Simulation summary

Os$_{Hf}$ in monoclinic HfO$_2$ (total spin moment of 3 μB in the +1 charge state and 2 μB in the 0 charge state) was studied in HISS (remark: this method missed its lab check), where its E(1+/0) - E$_{VBM}$ equals 3.05 eV and its E$_{CBM}$ - E(1+/0) equals 3.52 eV.
Within TASK, substitutional P at a Si dangling-bond site back-bonded to three N atoms near the SiO$_2$/Si$_3$N$_4$ interface (a-Si$_3$N$_4$ side of interface 1, d = 6.8 Å) (remark: one site in one model; a metastable level in HSE06; the glass itself may hold the carrier; the same calculation in HSE06 missed its lab check) is found to have an E$_t$ − E$_v$ (+1/0), a-Si$_3$N$_4$ of 0.84 eV.
Within DFT (PBEsol), a free-standing 1.8 nm thick (110) film of Pt (space group Fm-3m) (13 atomic layers, 300 K, current along [001]) (remark: not checked against measurements) is found to have a Sharvin conductance per unit width of 38.8 G₀/nm, a ballistic conductance per unit area of 1.67 ×10¹⁵ S/m², a conductance per unit cross section relative to bulk in the ballistic limit of 0.764 and an electrical conductivity normalized to the bulk value for the same constant relaxation time of 0.580.
Within LAK + Boltzmann transport with a constant mean free path, ZrSi2-type HfSi$_2$ (r2SCAN-optimized geometry with lattice parameters c < a < b) (remark: not checked against measurements) is found to have a [ρ(B) − ρ(0)]/ρ(0) (orbital, B ⊥ J, mean of three axes, Bλ = 100 T nm) of 2.0 %, a [ρ(B) − ρ(0)]/ρ(0) (orbital, B ⊥ J, mean of three axes, Bλ = 1000 T nm) of 57 %, a longitudinal orbital magnetoresistance Δρ/ρ at Bℓ = 100 T nm, averaged over three axes of 1.3 % and a longitudinal orbital magnetoresistance Δρ/ρ at Bℓ = 1000 T nm, averaged over three axes of 31 %.
gaseous SOBr (name: bromooxosulfur) was studied in ωB97X-D3(BJ), where its harmonic wavenumber of normal mode 1 of 3 in order of increasing frequency equals 268 cm^-1, its harmonic wavenumber of normal mode 2 of 3 in order of increasing frequency equals 437 cm^-1 and its harmonic wavenumber of normal mode 3 of 3 in order of increasing frequency equals 1210 cm^-1.
Within optB88-vdW//r2SCAN+rVV10, the reaction Ru(tmm)(CO)3 → Ru(tmm)(CO)2* + CO (Ru(tmm)(CO)3 = tricarbonyl(trimethylenemethane)ruthenium) at a full inhibitor layer of (dimethylamino)trimethylsilane (bound by SiMe3(NMe2) + H* → SiC3H9* + C2H7N; 3.0 per nm²), less one molecule per cell, on hydroxylated monoclinic ZrO2(-111), with 4.5 bridging OH per nm² (1.33 nm² cell) (remark: not checked against measurements) is found to have a final-state energy with products adsorbed, relative to reactants at infinite separation of 0.65 eV and an overall reaction energy, separated reactants to separated products of 0.66 eV.
Within r2SCAN meta-GGA, an O atom (bonded to 2 In, 1 Ga and 1 Zn; 3.34 Å from the defect) at interstitial H (charge -1; as a hydroxyl; nearest metals In at 2.6 Å, Ga at 2.6 Å, Ga at 3.1 Å, In at 3.3 Å and Ga at 3.4 Å) in low-density a-InGaZnO$_4$ model with ρ = 5.53 g·cm⁻³ (remark: such values missed their lab check; a learned potential made the glass; metals trap two of the electrons, and in HSE06 such forms are almost never as stable as charge +1; the sign means little, as η is near 1) is found to have an electric quadrupole coupling constant C_Q of the O-17 nucleus of -2.63 MHz and a η$_Q$ of 0.97.
an Na atom dissolved interstitially in amorphous In$_2$O$_3$ (charge state +1, E$_F$ at midgap, averaged over the lowest-energy site of each cell) was studied in r2SCAN meta-GGA (remark: not checked against measurements; a learned potential made the glass), where its solution energy relative to bulk Na equals -2.43 eV and its solution energy relative to an isolated Na atom equals -3.50 eV.
gaseous V(SH)4 (name: tetrakis(sulfanyl)vanadium) was studied in r2SCAN-D4//ωB97X-D3(BJ) (remark: not checked against measurements), where its vertical IE equals 8.16 eV, its adiabatic ionisation energy equals 7.92 eV, its E(neutral) − E(anion) with both at the neutral equilibrium geometry equals 2.08 eV, its adiabatic electron affinity E$_{ea}$ equals 2.57 eV and its vertical photodetachment energy of the anion equals 2.91 eV.
the gas-phase dissociative electron attachment e⁻ + GeCl2(OtBu) → GeCl2⁻ + OtBu was studied in B2GP-PLYP-D3(BJ)//ωB97X-D3(BJ) (remark: not checked against measurements), where its thermochemical threshold E$_{th}$(0 K) equals 0.46 eV.
a cyclopentadienyl overlayer on CoSi$_2$(111) (Si-terminated) (surface cell area 1.49 nm²) was studied in rev-vdW-DF2, where its work function of the adsorbate-covered surface at 0.7 per nm² equals 4.62 eV, its mean Bader charge per adsorbate at 0.7 per nm² equals -0.67 e, its work function of the adsorbate-covered surface at 1.3 per nm² equals 4.28 eV, its mean Bader charge per adsorbate at 1.3 per nm² equals -0.72 e, its work function of the adsorbate-covered surface at 2.0 per nm² equals 4.05 eV and its mean Bader charge per adsorbate at 2.0 per nm² equals -0.77 e.
the gas-phase reaction CrO2Cl2 + H2O → CrO2Cl(OH) + HCl was studied in transition-state theory on r2SCAN-D4//PBE0-D3(BJ) (remark: not checked against measurements; the barrier from the reactants' complex may be much higher), where its log10(k′/s⁻¹), with k′ the pseudo-first-order rate constant at 100 Pa co-reactant and 200 °C equals -4.5, its log10(k′/s⁻¹), with k′ the pseudo-first-order rate constant at 100 Pa co-reactant and 300 °C equals -3.2 and its log10(k′/s⁻¹), with k′ the pseudo-first-order rate constant at 100 Pa co-reactant and 400 °C equals -2.3.
Within PBE0-D3(BJ)/SMD//B3LYP-D4, the Si(CH$_3$)$_3$-OSiH$_3$ + H2O reaction (aqueous, H$_3$PO$_4$-assisted, Si-O cleavage, low-k OSG cluster model) (3 extra explicit H2O, [etchant] = 1 M, direct route, no adduct) (remark: this method missed its lab check; the change with temperature is unreliable) is found to have a per-bond log10 TST rate (rate in s⁻¹) for 1 M etchant at T = 80 °C of -3.9 and a per-bond log10 TST rate (rate in s⁻¹) for 1 M etchant at T = 160 °C of -2.6.
Within LAK ΔSCF on r2SCAN geometries, an O atom (of a hydroxyl; neighbours Zn at 2.00 Å (which has 4 O), In at 2.10 Å (5 O), Zn at 2.47 Å (4 O); H at 0.978 Å; 0.98 Å from the defect) at interstitial H (charge -1; as a hydroxyl; nearest metals In at 2.4 Å, In at 2.5 Å, Ga at 2.6 Å, Zn at 2.7 Å and Zn at 2.8 Å) in amorphous In-Ga-Zn oxide (In:Ga:Zn = 3:1:2) (remark: a learned potential made the glass; metals trap two of the electrons, and in HSE06 such forms are almost never as stable as charge +1; without the cell's charged background, about 0.2 eV higher per unit of positive charge) is found to have a ΔBE(O 1s) relative to the O mean in the defect-free film of 0.88 eV.
gaseous SnCl3(NMe2)⁺ (doublet, cation of: trichloro(dimethylamido)tin) was studied in ωB97X-D3(BJ), where its Sn–Cl interatomic distance (central atom to ligand) equals 2.250 Å, its internuclear separation R(Sn–N) equals 2.139 Å, its min ∠Cl-Sn-Cl equals 115 deg, its largest Cl–Sn–Cl bond angle equals 116 deg, its smallest ∠(Cl–Sn–N) equals 101 deg and its maximum Cl–Sn–N valence angle equals 103 deg.
Within LAK ΔSCF on r2SCAN geometries, a Ga atom (neighbours O at 1.82, 1.87, 2.06 and 2.34 Å; H at 1.55 Å; nearest metal Ga at 2.87 Å; 1.55 Å from the defect) at an O vacancy holding two H (charge 0; as two H on metals; the missing O was bonded to 1 In and 2 Ga; nearest metals Ga at 1.9 Å, Ga at 2.0 Å, In at 2.3 Å, In at 3.2 Å and Ga at 3.2 Å) in amorphous In-Ga oxide (In:Ga = 3:1) (remark: not checked against measurements; a learned potential made the glass) is found to have a ΔBE(Ga 2p) relative to the Ga mean in the defect-free film of 0.05 eV.
The jump of one host Nb atom into a neighboring Nb vacancy in NbSi2 (space group P6222) (3.25 Å jump with fractional vector 0.5, 0, -0.33) was studied in r2SCAN + a wind-force scattering model (remark: this method missed its lab check; its sign is often wrong in transition metals), where its wind effective valence times resistivity, K, with the current parallel to the atomic jump (negative sign for a wind force along the electron flow) equals -355 μΩ-cm, its electromigration wind coefficient K, ρ × Z*$_{wind}$, with j ∥ c (negative = force in the direction of electron flow) equals -488 μΩ-cm and its electromigration wind-force coefficient K, Z*$_{wind}$·ρ, current ⊥ c (negative when the force is along the electron flow) equals -244 μΩ-cm.
Within harmonic transition-state theory on rev-vdW-DF2, SiH$_2$Cl$_2$* → SiHCl$_2$* + H* on the Si/Ti-terminated C54-TiSi$_2$(131) surface (lattice parameters a < b < c) (remark: this method missed its lab check on barriers; it probably has a faster way to split) is found to have a log10 of the rate constant of the forward reaction in s⁻¹ at 200 °C of 12.5, a log10 of the rate constant of the forward reaction in s⁻¹ at 300 °C of 12.4, a log10 of the rate constant of the forward reaction in s⁻¹ at 400 °C of 12.4, a log10 k$_b$ (s⁻¹ per site, unit coverages) at 300 °C of 7.9 and a log10 of the reactive sticking coefficient at 300 °C of 0.0.
Within DFT (PBEsol), the polar Pca2₁ phase of Hf$_{0.5}$Zr$_{0.5}$O$_2$ with 25 cat.% Ti (zero pressure, single Hf$_{12}$Zr$_{12}$Ti$_8$O$_{64}$ SQS realization, lowest switching path found with all atoms free to move independently, 32 f.u.) (remark: not checked against measurements; the saddle is unconfirmed) is found to have a ΔE$_{sw}$ (switching barrier) of 15.3 meV per formula unit.
Ge$_{i}$ in diamond-cubic Ge (at the measured lattice, charge +1, spin 1/2, about Cs symmetry, nucleus: Ge with 6 Ge at 2.47 to 2.88 Å, part of the defect, 2.49 Å from the atom with the most spin) was studied in PBEsol on HSE06 geometries (remark: this charge is never the stable one; the isotropic part lacks core polarization), where its isotropic hyperfine coupling A$_{iso}$ of the ⁷³Ge nucleus equals 0.20 MHz and its uniaxial part (A∥ − A$_{iso}$)/2 of the Ge-73 hyperfine tensor equals -3.11 MHz.
TaMoN (space group P4/nmm) (r2SCAN-optimized geometry) was studied in HSE06 hybrid DFT (remark: the lattice has imaginary phonons at 295 K in one or more functionals), where its Fermi velocity averaged over the Fermi surface equals 9.47 ×10⁵ m/s.
Within r2SCAN+rVV10 on rescaled r2SCAN geometries, neutral V$_{Zr}$ in ZrC (space group Fm$\bar{3}$m) (after reconstruction, host C shifted off the ideal lattice positions, pure zirconium as the reference for the removed atom) (remark: not checked against measurements) is found to have an energy of formation of 8.36 eV.
Within r2SCAN+rVV10, the reaction Al-O + HBr → Al-Br + H-O of one molecule with one Al-O bond in a-Al$_2$O$_3$ (unreacted host alone, one representative scissile bond (1.79 Å), target Al centre bound to 4 O, leaving-group O bound to 3 Al at 125° and 134° to the scissile bond) (remark: a learned potential made the glass) is found to have an atoms-in-molecules (AIM) charge on the Al undergoing attack of 2.49 e and a Bader charge q(O) of the leaving atom of -1.67 e.
Within transition-state theory on HSE06-D3(BJ)//r2SCAN+rVV10 with a CCSD(T) cluster correction, the etch step (*Si)GeHF2 + HF(g) + H2O(g) → *SiH + GeHF3(g) + H2O(g) (HF breaking the last Ge-Si back bond, with H2O as the proton's relay) on (111)-oriented silicon in which every top surface atom carries one H atom (1.15 nm² surface cell) (remark: r2SCAN+rVV10 missed its lab check on barriers) is found to have a log10 k (k in s⁻¹, reaction from the adsorbed state, 25 °C) of -23.8, a log10 k (k in s⁻¹, reaction from the adsorbed state, 250 °C) of -8.8 and a log10 k (k in s⁻¹, reaction from the adsorbed state, 600 °C) of -0.9.